Simulation summary

compound  space group  system  theory  calculated band gap [eV]
Hf2Ti3CN4  I4mm  -3% biaxial strain in the (110) plane, other dimensions held  DFT-PBEsol  0.00